PBEsol+DMFT run on Zr3PtPdNiAl3 [P-62c] finished: largest lasting magnetic moment of any d shell in the paramagnetic regime = 0.021 μ_B, largest instantaneous d-electron local moment = 0.983 μ_B, mass enhancement factor = 1.026
PBEsol+DMFT run on Co₂Si₃Ge [Pn3̄m, No. 224] finished: largest lasting magnetic moment of any d shell in the paramagnetic regime = 0.010 μ_B, largest instantaneous d-electron local moment = 1.276 μ_B, mass enhancement factor = 1.110
PBEsol+DMFT run on Mn₆S₃SeTe₂ [Cm, No. 8], on the lattice of Zn6S3SeTe2 (remark: doubtful: the cells may differ in a second way, such as a distortion that only some of them made, so their differences needn't come from the stated change) finished: largest lasting magnetic moment of any d shell in the paramagnetic regime = 4.317 μ_B, largest instantaneous d-electron local moment = 4.376 μ_B
PBEsol+DMFT run on MnFe8Co3Ni4 [P4mm] finished: largest lasting magnetic moment of any d shell in the paramagnetic regime = 2.088 μ_B, largest instantaneous d-electron local moment = 2.517 μ_B
PBEsol+DMFT run on MnGe [Pm3̄m, No. 221] finished: largest lasting magnetic moment of any d shell in the paramagnetic regime = 3.302 μ_B, largest instantaneous d-electron local moment = 3.496 μ_B
PBEsol+DMFT run on NiSr₃O₄ [R3̄c, No. 167] finished: largest lasting magnetic moment of any d shell in the paramagnetic regime = 1.871 μ_B, largest instantaneous d-electron local moment = 1.914 μ_B
PBEsol+DMFT run on In₃PtMn₂ [P4/mmm, No. 123] finished: largest lasting magnetic moment of any d shell in the paramagnetic regime = 3.487 μ_B, largest instantaneous d-electron local moment = 3.634 μ_B
PBEsol+DMFT run on CoGe [P6₃/mmc, No. 194], started as P63/mmc finished: largest lasting magnetic moment of any d shell in the paramagnetic regime = 0.124 μ_B, largest instantaneous d-electron local moment = 1.368 μ_B, mass enhancement factor = 1.318
PBEsol+DMFT run on 2H-VTe2 [P63/mmc] finished: largest lasting magnetic moment of any d shell in the paramagnetic regime = 0.812 μ_B, largest instantaneous d-electron local moment = 2.017 μ_B, mass enhancement factor = 1.833
PBEsol+DMFT run on Co₂ClI₅ [Amm2, No. 38], on the lattice of V2ClI5 finished: largest lasting magnetic moment of any d shell in the paramagnetic regime = 0.000 μ_B, largest instantaneous d-electron local moment = 1.285 μ_B
PBEsol+DMFT run on Heusler TiCo2Al [Fm-3m], +3% uniaxial strain along [001], other dimensions held finished: largest lasting magnetic moment of any d shell in the paramagnetic regime = 0.352 μ_B, largest instantaneous d-electron local moment = 1.582 μ_B, mass enhancement factor = 1.666
PBEsol+DMFT run on Sc3Ni2Hg [P4/mmm] finished: largest lasting magnetic moment of any d shell in the paramagnetic regime = 0.072 μ_B, largest instantaneous d-electron local moment = 1.016 μ_B, mass enhancement factor = 1.132
PBEsol+DMFT run on C₁₄H₈Fe₂N₆O₄S₄ [P1̄, No. 2], at 4 GPa finished: largest lasting magnetic moment of any d shell in the paramagnetic regime = 1.228 μ_B, largest instantaneous d-electron local moment = 2.019 μ_B
PBEsol+DMFT run on CdI2-type NiO₂, +0.8% uniaxial strain along [1-100] finished: largest lasting magnetic moment of any d shell in the paramagnetic regime = 0.045 μ_B, largest instantaneous d-electron local moment = 1.193 μ_B
PBEsol+DMFT run on InPt₆Mn [P4/mmm, No. 123], +3.6% shear strain between [110] and [001] finished: largest lasting magnetic moment of any d shell in the paramagnetic regime = 3.942 μ_B, largest instantaneous d-electron local moment = 4.047 μ_B
PBEsol+DMFT run on PtCoSr₃O₆ [R3̄c, No. 167] finished: largest lasting magnetic moment of any d shell in the paramagnetic regime = 2.891 μ_B, largest instantaneous d-electron local moment = 2.913 μ_B
PBEsol+DMFT run on TiCoCu [Cmcm] finished: largest lasting magnetic moment of any d shell in the paramagnetic regime = 0.164 μ_B, largest instantaneous d-electron local moment = 1.623 μ_B, mass enhancement factor = 1.307
PBEsol+DMFT run on Ti₅VC₆ [C2/m, No. 12], +0.75% biaxial strain in the (100) plane finished: largest lasting magnetic moment of any d shell in the paramagnetic regime = 0.072 μ_B, largest instantaneous d-electron local moment = 1.701 μ_B, mass enhancement factor = 1.089
PBEsol+DMFT run on PtVSSe₃ [P3m1, No. 156] finished: largest lasting magnetic moment of any d shell in the paramagnetic regime = 1.308 μ_B, largest instantaneous d-electron local moment = 2.110 μ_B, mass enhancement factor = 2.263
PBEsol+DMFT run on Ni₅Ir₄Ru [P3m1, No. 156] finished: largest lasting magnetic moment of any d shell in the paramagnetic regime = 0.367 μ_B, largest instantaneous d-electron local moment = 1.567 μ_B, mass enhancement factor = 1.770
PBEsol+DMFT run on NbO2 [P-6m2] finished: largest lasting magnetic moment of any d shell in the paramagnetic regime = 0.313 μ_B, largest instantaneous d-electron local moment = 1.493 μ_B, mass enhancement factor = 1.291
PBEsol+DMFT run on VZrHfSe₆ [R3, No. 146] finished: largest lasting magnetic moment of any d shell in the paramagnetic regime = 1.300 μ_B, largest instantaneous d-electron local moment = 2.071 μ_B, mass enhancement factor = 2.110
PBEsol+DMFT run on HfTiRhAg3 [P4mm] finished: largest lasting magnetic moment of any d shell in the paramagnetic regime = 0.562 μ_B, largest instantaneous d-electron local moment = 1.722 μ_B, mass enhancement factor = 1.546
PBEsol+DMFT run on Sn₂CoLi₄S₇ [C2, No. 5] finished: largest lasting magnetic moment of any d shell in the paramagnetic regime = 2.798 μ_B, largest instantaneous d-electron local moment = 2.841 μ_B
PBEsol+DMFT run on Nb2MoSe2Te4 [P3m1] finished: largest lasting magnetic moment of any d shell in the paramagnetic regime = 0.279 μ_B, largest instantaneous d-electron local moment = 1.801 μ_B, mass enhancement factor = 1.149
PBEsol+DMFT run on GaAu₃Mn [P2₁/m, No. 11] finished: largest lasting magnetic moment of any d shell in the paramagnetic regime = 3.851 μ_B, largest instantaneous d-electron local moment = 3.940 μ_B
PBEsol+DMFT run on R-phase FeBiO₃, -1% biaxial strain in the (11-20) plane finished: largest lasting magnetic moment of any d shell in the paramagnetic regime = 4.681 μ_B, largest instantaneous d-electron local moment = 4.710 μ_B
PBEsol+DMFT run on Ni₃CuBa₂P₈ [P4̄m2, No. 115] finished: largest lasting magnetic moment of any d shell in the paramagnetic regime = 0.053 μ_B, largest instantaneous d-electron local moment = 0.978 μ_B, mass enhancement factor = 1.132
PBEsol+DMFT run on AgFe₈ [I4/mmm, No. 139], -2.4% biaxial strain in the (001) plane finished: largest lasting magnetic moment of any d shell in the paramagnetic regime = 1.857 μ_B, largest instantaneous d-electron local moment = 2.388 μ_B
PBEsol+DMFT run on RhBO₃ [R3̄c, No. 167] finished: largest lasting magnetic moment of any d shell in the paramagnetic regime = 0.000 μ_B, largest instantaneous d-electron local moment = 1.012 μ_B
PBEsol+DMFT run on Nd2NiO4 [I4/mmm] finished: largest lasting magnetic moment of any d shell in the paramagnetic regime = 1.797 μ_B, largest instantaneous d-electron local moment = 1.858 μ_B
PBEsol+DMFT run on AlFe₂Hf [P4/mmm, No. 123], P4/mmm order with 67% unlike pairs finished: largest lasting magnetic moment of any d shell in the paramagnetic regime = 0.423 μ_B, largest instantaneous d-electron local moment = 1.702 μ_B, mass enhancement factor = 1.573